First-principles data

Co3Ga (space group Immm) by r2SCAN → plasma energy 6.48 eV, Fermi-surface rms average of v_F 5.60 ×10⁵ m/s, product of electrical resistivity ρ and carrier mean free path λ 8.26 ×10⁻¹⁶ Ω m², minimum plasma energy ħω_p 6.10 eV, highest plasma frequency ω_p in any direction 6.69 eV, electrical resistivity times electron mean free path (ρ·λ) for transport along the best axis 7.21 ×10⁻¹⁶ Ω m²
In2GaPuBr6 (space group R3) by r2SCAN+rVV10 → energy separation to the next valence band of the same spin 0.08 eV, energy separation between the spin-up and spin-down valence-band maxima 0.50 eV
P3N3Cl3F3 (space group Cmc21) by r2SCAN+rVV10 → average QTAIM atomic volume of P 3.8 Å^3, average QTAIM atomic volume of N 19.6 Å^3, average QTAIM atomic volume of Cl 31.8 Å^3, average QTAIM atomic volume of F 16.2 Å^3
LaMgIn4O8 (space group R3m) by r2SCAN → mean atoms-in-molecules (AIM) charge on La 2.09 e, mean atoms-in-molecules (AIM) charge on Mg 1.76 e, mean atoms-in-molecules (AIM) charge on In 1.79 e, mean atoms-in-molecules (AIM) charge on O -1.37 e
V2Ni9Pd (space group P4/mmm) by r2SCAN → maximum spin moment within an atomic sphere 0.55 μ_B
NbFe2Pd6 (space group C2/m) by r2SCAN → first-neighbor distance r(Fe–Fe) 2.62 Å, Fe–Pd nearest-neighbor distance 2.65 Å, Nb–Pd nearest-neighbor distance 2.71 Å
Hf3Ni2PdAl3 (space group P-62m) by r2SCAN → wavelength of the reflectance dip 740 nm, R_min at the reflectivity dip 52 %
La2Ir12P7 (space group P-6) by r2SCAN → number of electrons in occupied 5d states per La atom 2.4, La 5d-band center vs. E_F (occupied states) -3.99 eV, number of electrons in occupied 4f states per La atom 0.3, La 4f-band center vs. E_F (occupied states) -2.61 eV, number of electrons in occupied 5d states per Ir atom 7.9, Ir 5d-band center vs. E_F (occupied states) -3.72 eV